GdVF6 (Fm-3m) / r²SCAN+U / electron effective mass 9.00 m_e
C15H8N2OS (P21) / r²SCAN+rVV10 / electron effective mass 10.00 m_e
InNbF6 (R-3) / DFT-r2SCAN / electron effective mass 8.40 m_e
NaBi(SO4)2 (P21/m) / DFT-r2SCAN / electron effective mass 1.40 m_e
RbNdP4O12 (P21/c) / DFT-r2SCAN / electron effective mass 0.60 m_e
LiAlCr4Te8 (F-43m) / r²SCAN+rVV10 / electron effective mass 0.50 m_e
K2HgPo (Fm-3m) / r²SCAN+rVV10 / electron effective mass 0.34 m_e
ordered Cs1.5K0.5ZnSn (Pm) / DFT-r2SCAN / electron effective mass 1.10 m_e